Computed values

HSE06 on r2SCAN geometries predicts that an In atom (neighbours O at 2.06, 2.10, 2.13, 2.18 and 2.23 Å; H at 2.30 Å; nearest metal Ga at 2.90 Å; 2.3 Å from the defect) at interstitial H (charge 0; as H on metal; nearest metals In at 2.3 Å, In at 2.5 Å, In at 2.6 Å, Ga at 2.7 Å and In at 2.8 Å) in a-InGaZnO4 (low density, 4.75 g/cc) (remark: a learned potential made the glass; the structure isn't a minimum in HSE06; this form is never the stable one in HSE06) has a local s spin magnetization inside the PAW sphere of -0.007 electrons, an on-site p spin magnetisation within the PAW radius of -0.002 electrons and a d-orbital spin population in the atom's PAW sphere of 0.007 electrons.